formula  symmetry  theory  compression modulus [GPa]
Ge2HfTiO6  R3m, no. 160  DFT (PBEsol)  127